## ordered PdSe1.25S0.75 [R3, #146]
r²SCAN results
V/N: 19 A^3/atom